First-principles data

Q: What does DD-PBE0 on HSE06 geometries give for the Pt_Si–As_Si complex in diamond cubic Si in Fd-3m, No. 227 (charge -1, spin 1, about C3v symmetry, nucleus: Si with 4 Si at 2.36 Å, 5.93 Å from the atom with the most spin, mean of 6 alike) (remark: the ground state is unsure; sensitive to the k-mesh; the isotropic part lacks core polarization)?
A: The isotropic hyperfine constant a(²⁹Si) is -22.0 MHz and the ²⁹Si dipolar hyperfine coupling T (A∥ = a_iso + 2T) is -2.06 MHz.